According to HSE06+D3, Cs2LaBiSe4 in R-3m has a net magnetic moment μ of 0.00 μ_B/atom.
According to HSE06, trigonal barium manganese oxide BaMnO2 in P3121, No. 152 has a calculated min. direct gap of 2.57 eV.
According to r²SCAN, cubic intermetallic YAu2Sn in Fm-3m, No. 225 has a formation energy per atom of -0.70 eV atom⁻¹.
According to r²SCAN, NaCaN in P4/mmm has a formation energy per atom of -0.31 eV atom⁻¹.
At the r2SCAN+rVV10 level, rhombohedral HfZr2Te3S2 in R-3m, No. 166 (NM calculation) shows a calculated density of 6.58 g/cm3, a cohesive energy Ec of 5.39 eV atom⁻¹ and a N(EF) of 0.222 per eV per atom.
According to r²SCAN, NdSmO3 in Ibca has a formation energy per atom of -3.67 eV atom⁻¹.
According to PBEsol, harmonic, tetragonal Nb5B2P in I4/mcm, No. 140 has a lowest non-acoustic phonon frequency at Γ using the PBEsol functional (negative values denote imaginary modes) of 176 cm-1, a highest Γ-point phonon frequency without LO-TO splitting (PBEsol) of 595 cm-1, a PBEsol-calculated frequency of the lowest-lying cell-doubling phonon (negative for an unstable mode) of 118 cm-1, a most negative imaginary-mode wavenumber calculated with the PBEsol functional (0 if none) of 0 cm-1, a maximum phonon frequency (PBEsol) of 601 cm-1 and an average phonon wavenumber in GGA-PBEsol of 310 cm-1.
At the r2SCAN+rVV10 level, monoclinic sodium yttrium indium selenide NaY2InSe4 in C2/m, No. 12 shows a volume of 26.8 Å³ per atom.
At the PBE level, orthorhombic sodium indium oxide Na5InO4 in Pmmn, No. 59 shows a volume of 15.9 Å³ per atom.
According to derived from the RPA on formation and cohesion (on PBEsol's orbitals), hexagonal intermetallic ScZn3 in P63/mmc, No. 194 has a RPA formation energy of the compound per Zn atom of -0.42 eV.
At the HSE06 level, Na3Ca(SO4)2F in Fmm2 shows a calculated min. direct gap of 7.08 eV, a calculated density of 2.65 g/cm3 and an energy above the convex hull of competing phases of 41 meV/atom.
At the r²SCAN level, tetragonal intermetallic MnFeSn in P4/nmm, No. 129 shows a formation energy per atom of 0.07 eV atom⁻¹.